First-principles data

Crystal & Case & Theory & Remark & In 3d core-level binding energy shift relative to the In average in the defect-free film [eV] \\
\hline
low-density amorphous InGaZnO$_4$ (5.24 g/cm³) & In atom (neighbours O at 2.12, 2.18, 2.19, 2.28 and 2.50 Å; H at 1.83 Å; nearest metal Ga at 2.92 Å; 1.83 Å from the defect) at interstitial H (charge -1; as H on metal; nearest metals In at 1.8 Å, Zn at 2.0 Å, Zn at 2.4 Å, Zn at 2.5 Å and In at 3.2 Å) & LAK ΔSCF on r2SCAN geometries & not checked against measurements; a learned potential made the glass; usually not the lowest form at this charge; without the cell's charged background, about 0.2 eV higher per unit of positive charge & -0.26 \\